| Formula | Symmetry | Method | V/N [Å^3/atom] |
|---|---|---|---|
| Pd2Ni2GeSi3 | Pm | PBEsol | 13.6 |